PET-OMAD-S (machine-learned potential) run on RbKC₂ (P1̄) finished: VRH shear modulus G = 7.18 GPa, VRH Young's modulus = 18.74 GPa, maximum phonon frequency at Γ (simulation cell) = 1839 1/cm, energy per atom referenced to the Pmmn atomic arrangement = 20.13 meV per atom, ν (Hill average) = 0.304, aggregate compressional wave velocity VP = 3.333 km s⁻¹
r2SCAN run on Ca2MgPt4Ge3 (P-4m2), -3% biaxial strain in the (110) plane finished: relative change in the (110) interplanar spacing = 6.452 %
HSE06 run on Sc₄PdPt₂Ga (R3̄m), +1.5% uniaxial strain along [0001], other dimensions held finished: calculated energy band gap = 0.0 eV
HSE06 run on InSbSe₂ (R3m), on the lattice of InSbS2 finished: calculated energy band gap = 0.0 eV
r2SCAN run on RbK2Cu3Bi2 (R-3m) finished: bulk modulus B0 = 20 GPa
r2SCAN run on BaScGa₂O₆ (R3̄) finished: density of states within about 0.2 eV of the Fermi energy = 1.297 states/eV per atom
HSE06 run on VTaS4 (P-1) finished: calculated energy band gap = 0.0 eV
HSE06 run on Ag₇Al (Fmmm) (remark: without LO-TO splitting) finished: top zone-centre optical mode = 185 1/cm
PET-OMat-S (machine-learned potential) run on Co₄Ag₃In₃Sn₂ (R3m) (remark: not the ground state) finished: elastic stiffness c44 = 26.58 GPa, ν (Hill average) = 0.354, aggregate compressional wave velocity VP = 3.794 km s⁻¹, aggregate shear-wave velocity VS = 1.804 km s⁻¹, ΘD (elastic) = 225.7 K
PBEsol run on LiNb₁₃O₃₃ (C2/m), +0.75% shear strain between [100] and [010] (remark: doubtful: the cells may differ in a second way, such as a distortion that only some of them made, so their differences needn't come from the stated change) finished: electron effective mass = 0.82 m₀
r2SCAN run on HfFeRhIn (F-43m) finished: density of states within about 0.2 eV of the Fermi energy = 0.198 states/eV per atom, ⟨vF⟩ = 2.487 10⁵ m/s, VRH shear modulus G = 102.4 GPa, VRH Young's modulus = 260.0 GPa, elastic stiffness c11 = 308.1 GPa, elastic stiffness c12 = 127.5 GPa
PBEsol run on Nb₇Si (I4/mmm), on the lattice of V7Si finished: density of states within about 0.2 eV of the Fermi energy = 0.814 states/eV per atom